Calculated properties

normal spinel MgAl2O4, Ar_{i} defect by r²SCAN (remark: the guest may have taken a host atom's site; this charge state isn't settled) => Ar–Mg nearest-neighbour bond length for charge +3 2.49 Å